Calculated properties

amorphous Hf2Si2O5N2, reaction Hf-N + H2 → Hf-H + H-N of one molecule with one Hf-N bond, at one 2.46 Å bond picked as typical, with the attacked Hf bonded to 5 O and 3 N, and the leaving N to 1 Si and 3 Hf at angles of 94°, 94° and 127° to the bond, before the molecule comes / r2SCAN+rVV10 (remark: a learned potential made the glass) / atoms-in-molecules (AIM) charge on the Hf undergoing attack 2.54 e / leaving N Bader charge -1.91 e